formula & space group & theory & result \\
\hline
Li$_2$MnBr$_4$ & Cmmm, #65 & PBEsol+SOC & computed E$_{gap}$ 1.46 eV \\
MnPdAl2 & P4/mmm & BEEF-vdW & E$_f$ -0.56 eV per atom \\